Simulation summary

crystal & space group & system & theory & result \\
\hline
MgPt$_2$In & No. 139 & +3% biaxial strain in the (001) plane, other dimensions held & hybrid DFT (HSE06) & density of states within about 0.2 eV of the Fermi level 0.298 states/eV per atom; mean Fermi velocity 9.178 10⁵ m/s; energy relative to the unstrained cell 26.90 meV/atom; mean in-plane stress, positive in tension 8.198 GPa \\
PtAu$_5$ & No. 65 & -3.6% biaxial strain in the (100) plane, other dimensions held & hybrid DFT (HSE06) & density of states within about 0.2 eV of the Fermi level 0.243 states/eV per atom; energy relative to the unstrained cell 53.18 meV/atom; mean in-plane stress, positive in tension -15.52 GPa \\
AgCu2Sn & I-4m2 & - & r²SCAN+SOC & density of states within about 0.2 eV of the Fermi level 0.254 states/eV per atom; mean Fermi velocity 10.16 10⁵ m/s \\
In$_2$Te & No. 166 & at 4 GPa & SCAN+rVV10 & density of states within about 0.2 eV of the Fermi level 0.323 states/eV per atom \\
Mo$_4$V$_2$C$_3$ & No. 157 & - & HISS & density of states within about 0.2 eV of the Fermi level 0.353 states/eV per atom \\
Ta5Re & P4/mmm & - & hybrid DFT (HSE06) & density of states within about 0.2 eV of the Fermi level 0.662 states/eV per atom; shear modulus (Hill average) 103.6 GPa; Young's modulus (Hill average) 270.7 GPa; elastic constant C11 379.9 GPa; elastic constant C12 154.7 GPa; elastic constant C13 176.9 GPa \\
Y$_2$CrN & No. 166 & -1.5% biaxial strain in the (0001) plane & DFT (r2SCAN) & density of states within about 0.2 eV of the Fermi level 0.520 states/eV per atom; mean Fermi velocity 3.300 10⁵ m/s; spin polarisation near the Fermi level 13.75 %; largest spin moment on one atom 4.127 μB; energy relative to the unstrained cell 5.586 meV/atom; mean in-plane stress, positive in tension -3.042 GPa \\
CoPt8 & I4/mmm & -0.75% biaxial strain in the (001) plane & DFT (LDA) & density of states within about 0.2 eV of the Fermi level 1.482 states/eV per atom; spin polarisation near the Fermi level -35.17 %; largest spin moment on one atom 2.047 μB \\
Ti$_2$PtLiIn$_2$ & No. 187 & - & hybrid DFT (HSE06) & density of states within about 0.2 eV of the Fermi level 0.563 states/eV per atom; shear modulus (Hill average) 37.25 GPa; Young's modulus (Hill average) 101.0 GPa; elastic constant C11 189.2 GPa; elastic constant C12 117.0 GPa; elastic constant C13 60.22 GPa \\
FeAlGe & No. 129 & +2.25% shear strain between [110] and [001] & LAK & density of states within about 0.2 eV of the Fermi level 0.486 states/eV per atom \\
D022 tantalum trialuminide & No. 139 & - & DFT (r2SCAN) & density of states within about 0.2 eV of the Fermi level 0.150 states/eV per atom; mean Fermi velocity 3.377 10⁵ m/s \\
Co$_3$Al$_2$Ge$_2$ & No. 71 & +0.5% biaxial strain in the (100) plane & SOGGA & density of states within about 0.2 eV of the Fermi level 0.471 states/eV per atom \\